[HSE06 on r²SCAN geometries] amorphous InGaZnO4 cooled from the melt at 3 K/ps, O atom (bonded to 1 Ga and 2 Zn; to 1 In, 1 Ga and 2 Zn without the defect; 2.64 Å from the defect) at interstitial H (charge -1; as a hydroxyl; nearest metals Zn at 2.3 Å, Zn at 2.5 Å, In at 2.6 Å, In at 2.6 Å and Ga at 3.0 Å) (remark: such values missed their lab check; a learned potential made the glass; it may ionize in a larger cell; metals trap two of the electrons, and in HSE06 such forms are almost never as stable as charge +1): oxygen-17 quadrupolar coupling C_Q = -3.85 MHz